{"formula": "SiCl4* dissociation into SiCl3* and Cl* on the Si-terminated (112) surface of tetragonal WSi2 with 2.4 preadsorbed O atoms per nm²", "case": "periodic surface cell of 1.24 square nanometres", "xc": "rev-vdW-DF2", "remark": "this method missed its lab check on clean surfaces' barriers; the layer rearranges into a lower form than its reference; the layer has a lower arrangement that the search missed; counts from the reactant's rearranged layer; the top may be too high, as its layer is in a higher form than the reactant's", "forward barrier E_a,fwd, referenced to the adsorbed reactant [eV]": 0.87}
{"formula": "hydroxyl-covered monoclinic ZrO2(-111) with a bridging OH density of 4.5 × 10¹⁴ cm⁻²", "case": "Hf atom (in C4H12HfN2; bonded to 2 N, and to 4 O of the surface) of the adsorbed product of the step O-H* + O-Hf(NMe2)3* → (O)2Hf(NMe2)2* + HNMe2 (earlier: Hf(NMe2)4 binds at O-H and loses NMe2 as HNMe2), 0.75 nm⁻² coverage", "xc": "r2SCAN on r2SCAN+rVV10 geometries", "remark": "the product may have lower forms", "net Bader charge of the hafnium atom in the ground state [e]": 2.45, "Q_Bader of Hf (final state, incl. core-hole charge) [e]": 2.52, "ΔN_Bader of the adsorbate (core-hole state minus ground state, overestimates charge transfer)": 0.51}
{"formula": "hexagonal MoC", "sg": "P-6m2", "case": "vacancy-assisted Cd migration, substituting for C, as a complex with a vacant C site", "xc": "PBEsol on r2SCAN geometries", "remark": "not checked against measurements; the host rearranges differently round the pair and the lone vacancy", "impurity–vacancy binding energy (positive if attractive) [eV]": 0.55}
{"formula": "zinc-blende GaAs", "sg": "F-43m", "case": "Zr on Ga's site, neutral, 1 unpaired electron", "xc": "HSE06 (partly with r2SCAN force constants) + T-matrix and Boltzmann transport", "remark": "the same calculation in r2SCAN missed its lab check; leaves out scattering by the defect's spin or reorientation; from a small supercell, whose images affect the defect strongly", "critical defect density n_c for a 10% loss of lattice thermal conductivity (LTC) at room temperature [per cm³]": 2.4e+18, "critical defect density n_c for a 50% loss of lattice thermal conductivity (LTC) at room temperature [per cm³]": 6.8e+19}
{"formula": "hydroxylated α-Al2O3(0001), with 15.3 bridging OH per nm²", "case": "reaction O-H* + Ta(NtBu)(NEt2)3 → O-Ta(NtBu)(NEt2)2* + HNEt2 (first ligand exchange), 1.37 nm² cell", "xc": "r2SCAN+rVV10", "zero-point vibrational contribution to the activation energy out of the adsorbed precursor state [eV]": -0.04, "ΔZPE of the transition state relative to the separated reactants [eV]": -0.04, "change in the pre-reaction adsorption energy on including ZPE [eV]": 0.00, "zero-point correction to ΔE_rxn, from the separated reactants to the separated products [eV]": -0.02}
{"formula": "surface reaction CH3N_ads → CH2N_ads + H_ads on single-crystal Pt(111)", "xc": "rev-vdW-DF2", "d_TS(C-H), breaking bond [Å]": 1.52, "imaginary frequency of the transition state (magnitude, rigid slab) [cm^-1]": 793, "net QTAIM charge on the adsorbate in the transition state [e]": -0.23, "zero-point energy contribution to the forward activation barrier [eV]": -0.16}
{"formula": "pristine copper (100) substrate", "case": "F atom (bonded to 2 Cu of the surface; one of 2 alike) of reacted XeF2 (split into Xe (on Cu) and 2 × F (on Cu)), 0.99 nm⁻² coverage", "xc": "r2SCAN ΔSCF on r2SCAN+rVV10 geometries", "remark": "not checked against measurements; other products may be lower", "ΔBE(F 1s) vs. F bonded to Xe in XeF2(g) (adsorbate-free surface work function Φ added) [eV]": -3.91, "F 1s BE shift, initial-state part (adsorbate-free surface WF added, reference: F bonded to Xe in gas-phase XeF2) [eV]": -1.14, "electronic relaxation part of the work-function-corrected fluorine 1s XPS shift vs. F attached to Xe in XeF2 vapour (Φ of the adsorbate-free surface added) [eV]": -2.77}
{"formula": "bare, unpassivated (001) surface of the C54 polymorph of TiSi2", "case": "surface Ti atom (bonded to H and 8 Si, and to Se of the adsorbate; level with the adsorbate-free surface's top heavy atom) beside reacted H2Se (split into HSe (on Si and Ti) and H (on Si and Ti)), 0.64 nm⁻² coverage", "xc": "r2SCAN on r2SCAN+rVV10 geometries", "remark": "the thin slab distorts; the surface is metastable, as it has a lower form; other products may be lower", "net Bader charge of the titanium atom in the ground state [e]": 1.31, "Q_Bader of Ti (final state, incl. core-hole charge) [e]": 0.90}